DFT results

formula	space group	system	functional	remark	result
InBi2Te4	R-3m	-	r²SCAN+D3(BJ)	-	electronic density of states near the Fermi level (within about 0.4 eV) 0.325 states/eV per atom
Ba2CaB2S6	C2/m	(100) surface, 14.9 Å film	PBEsol+D3	-	ionization potential (IP) 4.22 eV
Cu3Sn(100) surface	I4/mmm	slab thickness = 5.7 Å	r2SCAN meta-GGA	-	surface energy γ 1.17 J m⁻²
CaZn4Al2	I4/mmm	-	r²SCAN+D3(BJ)-ATM	-	electronic density of states near the Fermi level (within about 0.2 eV) 0.380 states/eV per atom
Y2Mn3FeSi4	P-4m2	Ni-for-Fe substitution, site fraction 1/4	PET-OMat-S (machine-learned potential)	-	ΔE_sub -0.31 eV
α-polonium(311) surface	-	slab thickness = 8.0 Å	HSE12	-	electronic density of states near the Fermi level (within about 0.2 eV) 0.241 states/eV per atom
Fe5Ni6Ge	Immm	(001) surface, 5.2 Å film	DFT (PBEsol)	-	net magnetic moment μ 1.44 μB/atom
ScIrGa	Pnma	Pb-for-Ga substitution, site fraction 1/8	r²SCAN+SOC	doubtful: it includes the strain energy of another functional's geometry	ΔE_sub 1.58 eV